Simulation summary

Task: estimate the HSE06 result for Ca$_2$SrBaSb$_2$ [I4mm].
Answer: energy of mixing from SrCaSb and BaCaSb in the I4/mmm structure 4.387 meV/atom